Hf3Zr2N4 (space group C2/m), dilute Cu solute by r2SCAN meta-GGA -> heat of solution of Cu 1.90 eV, heat of solution of Cu at saturation 2.35 eV, change of volume by one atom of Cu 12.1 Å³, excess of the heat at saturation over that from the element 0.45 eV
Ta2SiC (space group P63/mmc), dilute Cu solute by r2SCAN meta-GGA -> heat of solution of Cu 0.75 eV, heat of solution of Cu at saturation 0.94 eV, change of volume by one atom of Cu -0.1 Å³, excess of the heat at saturation over that from the element 0.19 eV
Zr7N8 (space group P-1, No. 2), Cu in dilute solid solution by r2SCAN meta-GGA -> heat of solution of Cu 1.41 eV, heat of solution of Cu at saturation 1.41 eV, change of volume by one atom of Cu 1.2 Å³, excess of the heat at saturation over that from the element 0.00 eV
YHf3N4 (space group P63/mmc, No. 194), Cu in dilute solid solution by r2SCAN meta-GGA -> heat of solution of Cu 1.58 eV, heat of solution of Cu at saturation 1.58 eV, change of volume by one atom of Cu 0.0 Å³, excess of the heat at saturation over that from the element 0.00 eV
FeCo (space group Fd-3m, No. 227), Cu in dilute solid solution by r2SCAN meta-GGA -> heat of solution of Cu 0.45 eV, heat of solution of Cu at saturation 0.45 eV, change of volume by one atom of Cu 0.2 Å³, excess of the heat at saturation over that from the element 0.00 eV
AlB2-type TiB2 (space group P6/mmm, No. 191), Cu in dilute solid solution by r2SCAN meta-GGA -> heat of solution of Cu 1.92 eV, heat of solution of Cu at saturation 1.92 eV, change of volume by one atom of Cu 0.4 Å³, excess of the heat at saturation over that from the element 0.00 eV
Ta4W3 (space group I4/mmm, No. 139), Cu in dilute solid solution by r2SCAN meta-GGA -> heat of solution of Cu 0.41 eV, heat of solution of Cu at saturation 0.41 eV, change of volume by one atom of Cu -2.9 Å³, excess of the heat at saturation over that from the element 0.00 eV
ZrTi4N (space group C2/c, No. 15), Cu in dilute solid solution by r2SCAN meta-GGA -> heat of solution of Cu 0.31 eV, heat of solution of Cu at saturation 0.66 eV, change of volume by one atom of Cu -9.8 Å³, excess of the heat at saturation over that from the element 0.35 eV
α-Hf, Cu in dilute solid solution by r2SCAN meta-GGA -> heat of solution of Cu 0.70 eV, heat of solution of Cu at saturation 1.16 eV, change of volume by one atom of Cu -10.7 Å³, excess of the heat at saturation over that from the element 0.46 eV
Mo5C2 (space group C2/c, No. 15), Cu in dilute solid solution by r2SCAN meta-GGA -> heat of solution of Cu 1.20 eV, heat of solution of Cu at saturation 1.20 eV, change of volume by one atom of Cu -2.2 Å³, excess of the heat at saturation over that from the element 0.00 eV
Ti4BN2 (space group Cmcm, No. 63), Cu in dilute solid solution by r2SCAN meta-GGA -> heat of solution of Cu 0.30 eV, heat of solution of Cu at saturation 0.33 eV, change of volume by one atom of Cu 7.2 Å³, excess of the heat at saturation over that from the element 0.02 eV
AlHf4N3 (space group P63/mmc, No. 194), Cu in dilute solid solution by r2SCAN meta-GGA -> heat of solution of Cu 0.55 eV, heat of solution of Cu at saturation 1.04 eV, change of volume by one atom of Cu -1.6 Å³, excess of the heat at saturation over that from the element 0.49 eV
TaWMo (space group Fmm2, No. 42), Cu in dilute solid solution by r2SCAN meta-GGA -> heat of solution of Cu 1.35 eV, heat of solution of Cu at saturation 1.35 eV, change of volume by one atom of Cu -4.0 Å³, excess of the heat at saturation over that from the element 0.00 eV
CsCl-type RuSi, Cu in dilute solid solution by r2SCAN meta-GGA -> heat of solution of Cu -0.63 eV, heat of solution of Cu at saturation -0.63 eV, change of volume by one atom of Cu -0.9 Å³, excess of the heat at saturation over that from the element 0.00 eV
RuRh5 (space group Cmmm, No. 65), Cu in dilute solid solution by r2SCAN meta-GGA -> heat of solution of Cu 0.16 eV, heat of solution of Cu at saturation 0.16 eV, change of volume by one atom of Cu -1.3 Å³, excess of the heat at saturation over that from the element 0.00 eV
ScHf4N4 (space group I4/m, No. 87), Cu in dilute solid solution by r2SCAN meta-GGA -> heat of solution of Cu 2.08 eV, heat of solution of Cu at saturation 2.29 eV, change of volume by one atom of Cu -0.3 Å³, excess of the heat at saturation over that from the element 0.21 eV